First-principles data

compound & system & method & remark & result \\
\hline
substrate-free ZrO$_2$ film 6 cation layers thick, cut parallel to the (001) plane of the monoclinic P21/c crystal & double-sided NH$_3$ adsorption, 1 per side per 27 Å² cell & HSE06 on r2SCAN+rVV10 geometries & not checked against measurements & surface energy per unit area (mean of both faces, relative to the crystal and free NH3 at 0 K) 0.8 J/m^2; energy measured from the monoclinic (P21/c) bulk and a reservoir of free NH$_3$ at 0 K 217.6 meV per cation; adsorption energy per NH$_3$ relative to the bare film (negative if favorable) -1.168 eV \\
a free-standing (101) film of 8 cation layers cut from polar orthorhombic (Pca21) Hf0.5Zr0.5O2 & polar axis c, Hf and Zr in alternate planes, with 1 H2O taken up on each face and 1 × (H⁺ taken off on the positive face and H⁺ added on the negative face) per 37 Å² cell & PBEsol on r2SCAN+rVV10 geometries & not checked against measurements & surface energy per unit area (mean of both faces, relative to the crystal and free H2O at 0 K) 0.8 J/m^2; energy measured from the monoclinic (P21/c) bulk and a reservoir of free H$_2$O at 0 K 292.5 meV per cation; bulk energy of the parent phase with respect to monoclinic P21/c bulk 55.2 meV per cation; reaction energy ΔE$_{rxn}$ for H$_2$O uptake (per cell, bare-film reference, negative if downhill) -4.619 eV \\
free-standing (110) slab of polar orthorhombic (Pca21) HfO$_2$ with 8 cation layers & unpassivated film, in-plane lattice biaxially strained by +1.5%, c is the polar axis & r2SCAN on r2SCAN+rVV10 geometries & not checked against measurements & surface energy per unit area (mean of both faces, relative to the equally strained crystal) 1.7 J/m^2; E$_{rel}$ (ref. bulk m-phase, P21/c, at zero strain) 585.8 meV per cation; excess energy of the equally strained parent bulk over the zero-strain bulk monoclinic polymorph (P21/c) 75.5 meV per cation; size of the vacuum-level shift from one face to the other 0.00 eV \\